First-principles data

wurtzite GaN doped with 16.7% Sc on the cation sites, (0001) film, +3% biaxial strain, one Ga40Sc8N48 SQS
functional: r2SCAN+rVV10
mean q_B(Ga): 1.64 e
mean q_B(Sc): 1.92 e
mean q_B(N): -1.69 e

layered hexagonal Ga0.75Sc0.25N alloyed with In (2.08% of the cation sublattice), flat layers imposed, relaxed lattice parameters and positions (zero stress), one Ga35Sc12InN48 SQS, no configurational averaging
functional: r2SCAN+rVV10
mean q_B(Ga): 1.68 e
mean q_B(Sc): 1.90 e
mean q_B(In): 1.62 e
mean q_B(N): -1.73 e

wurtzite Ga0.75Sc0.25N doped with 12.5% In on the cation sites, relaxed lattice parameters and positions (zero stress), one Ga30Sc12In6N48 SQS, no configurational averaging
functional: r2SCAN+rVV10
mean q_B(Ga): 1.64 e
mean q_B(In): 1.55 e
mean q_B(Sc): 1.90 e
mean q_B(N): -1.70 e

vacancy-compensated Ga-doped Hf0.5Zr0.5O2 (monoclinic, P21/c) with 12.5% Ga on cation sites and 3.12% vacancies on O sites, 0% biaxial strain relative to the polar phase's (111) plane, lowest-energy orientation for this phase, one Hf14Zr14Ga4O62 SQS cell
functional: r2SCAN+rVV10
remark: the monoclinic phase is strongly distorted
mean q_B(Ga): 2.00 e
mean q_B(Hf): 2.72 e
mean q_B(Zr): 2.68 e
mean q_B(O): -1.35 e

rock salt Ga0.75Sc0.25N with B on 8.33% of the cation sites, stress-free, one quasi-random Ga32Sc12B4N48 cell
functional: r2SCAN+rVV10
mean q_B(Ga): 1.68 e
mean q_B(Sc): 1.93 e
mean q_B(B): 2.26 e
mean q_B(N): -1.79 e

rock salt GaN with Ca on 8.33% of the cation sites and Ta on 4.17% of the cation sites, stress-free, one quasi-random Ga42Ca4Ta2N48 cell
functional: r2SCAN+rVV10
mean q_B(Ga): 1.72 e
mean q_B(Ta): 2.67 e
mean q_B(Ca): 1.43 e
mean q_B(N): -1.73 e

layered hexagonal GaN alloyed with B (16.7% of the cation sublattice), flat layers imposed, -3% biaxial strain relative to the wurtzite phase's (0001) plane, one Ga40B8N48 SQS cell
functional: r2SCAN+rVV10
mean q_B(Ga): 1.66 e
mean q_B(B): 2.29 e
mean q_B(N): -1.76 e

zinc blende GaN co-doped with 12.5% Mg and 12.5% Hf on the cation sites, relaxed lattice parameters and positions (zero stress), one Ga36Mg6Hf6N48 SQS, no configurational averaging
functional: r2SCAN+rVV10
mean q_B(Ga): 1.63 e
mean q_B(Hf): 2.30 e
mean q_B(Mg): 1.69 e
mean q_B(N): -1.72 e